DFT results

compound, symmetry, method, rigidity modulus [GPa], Young's modulus [GPa], Poisson's ratio ν, D_calc [g/cm³], bulk modulus of elasticity [GPa], universal anisotropic index, observed
Ca3BiO6, R-3, r2SCAN, 21.0, 58.9, 0.40, 4.66, 96.4, 2.3, -
WTeSe, P-6m2, r2SCAN+rVV10, 35.7, 85.2, 0.19, 9.38, 37.0, 3.2, -
FeTe2, Pa-3, r2SCAN, 36.8, 82.4, 0.12, 6.97, 36.0, 0.01, FeTe2 (Pnnm): density = 8.094 g/cm³ (300 K)
Mn2Pd3Cu2, C2/m, r2SCAN, 52.4, 141, 0.34, 9.48, 148, 1.4, -